Simulation summary

HSE predicts that Pb2TlKCl6 in R3 has a calculated direct band gap of 4.21 eV, a calculated energy gap including spin-orbit interaction of 3.00 eV and a calculated direct gap Eg,dir with spin-orbit coupling included of 3.03 eV.